DFT results

Ru(0001) (clean surface), reaction HfCl4 → HfCl3* + Cl* at a full inhibitor layer of 3-hexyne (bound by hexyne → C6H9* + ½ H2; 3.2 per nm²), 1.57 nm² of surface per supercell
functional: r²SCAN+rVV10
remark: an unconfirmed saddle
reacting Hf–Cl bond distance at the saddle point: 3.20 Å
reacting Cl–Ru bond distance at the saddle point: 2.95 Å

W(110) (clean surface), reaction HfCl4 → HfCl3* + Cl* at a full inhibitor layer of acetic acid (bound by AcOH → C2H3O2* + ½ H2; 7.4 per nm²), less one molecule per cell,, 1.48 nm² of surface per supercell
functional: r²SCAN+rVV10
remark: the inhibitors move aside, over an unknown barrier
reacting Hf–Cl bond distance at the saddle point: 2.86 Å
reacting Cl–W bond distance at the saddle point: 2.47 Å